DFT results

| crystal | system | functional | IP [eV] |
|---|---|---|---|
| ZrTi2SnS8 | sheet | MS2 | 6.5 |